## the reaction MoBr4* → MoBr3* + Br* on Mo(110) precovered with 7.1 CH3 per nm², 1.12 nm² cell
r2SCAN+rVV10//rev-vdW-DF2 results
remark: the same calculation in rev-vdW-DF2 missed its lab check on clean surfaces' barriers; the clean surface's value is doubtful
coverage-induced shift of the transition-state energy from its clean-surface value, both relative to the gas phase: 5.29 eV

## Rh(acac)(CO)2* → Rh(acac)(CO)* + CO* step on rhodium (211) bearing 5.6 Al per nm², 1.78 nm² cell, acac: acetylacetonate
optB88-vdW//rev-vdW-DF2 results
remark: the same calculation in rev-vdW-DF2 missed its lab check on clean surfaces' barriers; the clean surface's value is doubtful; it binds differently on the clean surface
coverage-induced shift of the transition-state energy from its clean-surface value, both relative to the gas phase: -1.33 eV

## reaction Co(iPr-dad)2* → Co(iPr-dad)* + iPr-dad* on Si-terminated CoSi2(111) precovered with 16.1 Si per nm², 1.49 nm² cell, iPr-dad: 1,4-diisopropyl-1,4-diazabutadiene
RPBE//rev-vdW-DF2 results
remark: the surface itself rearranges; only an estimate, as no saddle converged; it binds differently on the clean surface
coverage-induced shift of the transition-state energy from its clean-surface value, both relative to the gas phase: 1.48 eV

## elementary step HCHO* → CH2* + O* on the Ru(0001) surface precovered by 1.9 chd nm⁻², 1.59 nm² cell, chd: 1,3-cyclohexadiene
r2SCAN+rVV10//rev-vdW-DF2 results
remark: the same calculation in rev-vdW-DF2 missed its lab check on clean surfaces' barriers; the clean surface's cell may differ in width
coverage-induced shift of the transition-state energy from its clean-surface value, both relative to the gas phase: 0.09 eV

## reaction Ni(EtCp)2* → Ni(EtCp)* + (EtCp)* on Al/Ni-terminated NiAl(110) precovered with 2.4 (EtCp) per nm², in-plane cell area 1.64 nm²
optB88-vdW//rev-vdW-DF2 results
remark: the same calculation in rev-vdW-DF2 missed its lab check on clean surfaces' barriers; the layer rearranges into a higher form than its reference, and a lower one may exist; the search may have missed a lower arrangement of the layer; DFT didn't follow the whole path; the saddle is mainly another motion than the bond's breaking; the clean surface's value is doubtful
coverage-induced shift of the transition-state energy from its clean-surface value, both relative to the gas phase: 1.58 eV

## decomposition of SiH3Cl* to SiH2Cl* + H* over Ni/Si-terminated NiSi(111) in the presence of coadsorbed CO (8.6 nm⁻²), in-plane cell area 1.16 nm²
optB88-vdW//rev-vdW-DF2 results
remark: the same calculation in rev-vdW-DF2 missed its lab check on clean surfaces' barriers; the surface itself rearranges; the clean surface's value is doubtful; it binds differently on the clean surface
coverage-induced shift of the transition-state energy from its clean-surface value, both relative to the gas phase: 0.80 eV